crystal; space group; theory; remark; bulk over shear modulus; longitudinal sound speed [km/s]; transverse sound speed [km/s]; mean sound speed [km/s]; Debye temperature [K]; minimum lattice thermal conductivity [W/(m K)]
Ni2ZnZr; #194; r2SCAN; metallic, and in good metals electrons carry most of the heat; 2.79; 5.41; 2.67; 2.99; 367; 1.0
Al3IrPt2Zr3; #189; r2SCAN; metallic, and in good metals electrons carry most of the heat; 3.80; 4.79; 2.11; 2.39; 273; 0.74
Al6Ba2Sr3; #187; r2SCAN; metallic, and in good metals electrons carry most of the heat; 1.80; 4.09; 2.31; 2.57; 245; 0.50
EuK2Nb5O15; #55; r2SCAN; -; 1.80; 7.46; 4.21; 4.68; 586; 1.6
CrRhAsO6; P-31c; r2SCAN+U; -; 1.84; 8.03; 4.51; 5.01; 702; 2.1
La4NPSe2; #10; r2SCAN+rVV10; metallic, and in good metals electrons carry most of the heat; 1.84; 4.87; 2.73; 3.04; 308; 0.66
Eu2MnSi2O7; P-421m; r2SCAN+U; -; 2.50; 5.21; 2.66; 2.98; 367; 1.0
NbSnZr; #139; r2SCAN; metallic, and in good metals electrons carry most of the heat; 2.81; 4.94; 2.43; 2.73; 293; 0.71
GaIn2Pd9; #123; r2SCAN; metallic, and in good metals electrons carry most of the heat; 4.43; 4.38; 1.83; 2.06; 246; 0.72
Ba2SbAs; Cm; r2SCAN+rVV10; -; 1.90; 3.29; 1.83; 2.04; 183; 0.35
NbRh2Ti3; #123; r2SCAN; metallic, and in good metals electrons carry most of the heat; 4.19; 5.47; 2.33; 2.63; 314; 0.91
Ca2SrTe3; #164; r2SCAN+rVV10; -; 1.55; 4.05; 2.38; 2.64; 244; 0.47
Sc2S3; R-3c; r2SCAN; -; 2.26; 6.92; 3.65; 4.08; 439; 1.0
BaSn(PO4)2; P-3; r2SCAN; -; 1.31; 4.90; 3.02; 3.33; 414; 1.1
CoNiV2; #123; r2SCAN; metallic, and in good metals electrons carry most of the heat; 2.49; 6.45; 3.30; 3.70; 486; 1.4
SmRu2Ge2; I4/mmm; r2SCAN; metallic, and in good metals electrons carry most of the heat; 2.04; 5.04; 2.74; 3.06; 348; 0.85